rVV10 run on Sn₂PtSe₆ in P3̄1m, isolated sheet, 4-layer-thick film finished: cleaving energy = 0.39 J/m²
r2SCAN+D3(BJ)-ATM run on NbWMoSe6 in Cm, sheet, 1 layer finished: cleaving energy = 0.37 J/m²
DFT (LDA) run on FeNiTe in P3̄m1, isolated sheet, 2-layer-thick film finished: cleaving energy = 0.28 J/m²
PET-MAD-S 1.6+D3(BJ) (machine-learned potential) run on BiSeBr in P63mc, sheet, 1 layer finished: cleaving energy = 0.27 J/m²
HSE06+D3 run on InClBr₂ in C2, isolated sheet, 1-layer slab finished: cleaving energy = 0.12 J/m²
r2SCAN+rVV10+SOC run on Sn₂Te₃ in R3̄m, isolated sheet, 3-layer-thick film (remark: doubtful) finished: cleaving energy = 0.34 J/m²
rev-vdW-DF2 run on NbBSe in R-3m, sheet, 1 layer finished: cleaving energy = 0.36 J/m²
r2SCAN+D3(BJ) run on TiBi in P4/nmm, isolated sheet, 3-layer-thick film finished: cleaving energy = 0.57 J/m²
r2SCAN+D3(BJ) run on CdSbO2F in P21/m, sheet, 2 layers finished: cleaving energy = 1.26 J/m²
r2SCAN+D3(BJ) run on MgS2C2O6F6 in R-3, sheet, 1 layer finished: cleaving energy = 0.12 J/m²
PET-OMat-S+D3(BJ) (machine-learned potential) run on BiSbTe₃ in R3m, isolated sheet, 3-layer-thick film finished: cleaving energy = 0.40 J/m²
rVV10 run on CaTlBr₃ in P2₁/m, isolated sheet, 2-layer-thick film finished: cleaving energy = 0.31 J/m²
r2SCAN+rVV10 run on NbFeS5 in P21/m, sheet, 2 layers (remark: doubtful: the cell isn't fully relaxed) finished: cleaving energy = 0.34 J/m²
HSE06+D3 run on SbAsTe₃ in Pnma, isolated sheet, 3-layer-thick film finished: cleaving energy = 0.30 J/m²
vdW-DF-cx run on SnPO3F in P21/c, sheet, 2 layers finished: cleaving energy = 0.47 J/m²
rev-vdW-DF2 run on HfZr₂S₆ in P3̄1m, isolated sheet, 3-layer-thick film finished: cleaving energy = 0.33 J/m²
HSE06+D3 run on Ga₈Te₃Se₅ in Cm, isolated sheet, 2-layer-thick film finished: cleaving energy = 0.19 J/m²
r2SCAN+rVV10 run on TlCuSe in P4/nmm, isolated sheet, 1-layer slab finished: cleaving energy = 0.44 J/m²
PET-MAD-S 1.6+D3(BJ) (machine-learned potential) run on ScBi₂SbSe₆ in Cm, isolated sheet, 2-layer-thick film finished: cleaving energy = 0.35 J/m²
r2SCAN+D3(BJ) run on TaSn₃S₄Se₄ in Pm, isolated sheet, 2-layer-thick film finished: cleaving energy = 0.31 J/m²
DFT (LDA) run on TiS₂ in C2/m, isolated sheet, 1-layer slab finished: cleaving energy = 0.31 J/m²
HSE06+D3 run on Hf3TiS8 in R-3m, sheet, 2 layers finished: cleaving energy = 0.25 J/m²
rev-vdW-DF2 run on IrPt₂S₆ in C2/m, isolated sheet, 2-layer-thick film finished: cleaving energy = 0.47 J/m²
HSE06+D3 run on Al₂Se₅ in C2/m, isolated sheet, 2-layer-thick film finished: cleaving energy = 0.19 J/m²